diffusion of Au along the fcc Cu Σ5 (210)[001] symmetric tilt GB by GGA-PBEsol (remark: the same calculation in r2SCAN missed its lab check) → segregation energy relative to the most stable site in bulk Cu (negative = favourable) -0.58 eV